DFT results

| crystal | symmetry | system | method | remark | lowest diagonal component of the elastic dipole tensor in its principal axes, for charge state +1 and a Fermi level at the valence band edge (positive if it swells the crystal) [eV] | P$_2$ (principal elastic dipole components ordered P$_1$ ≤ P$_2$ ≤ P$_3$, positive = expansive), q = +1, E$_F$ = E$_{VBM}$ [eV] | largest principal value of the elastic dipole tensor in charge state +1 with the Fermi level at the VBM (positive for lattice expansion) [eV] |
|---|---|---|---|---|---|---|---|
| rutile GeO$_2$ | #136 | Pt$_{Ge}$ center, charge-state-specific ground-state geometry | hybrid DFT (HSE06) | the supercell may bias an open shell's anisotropy; not checked against measurements | 4.3 | 6.3 | 13.4 |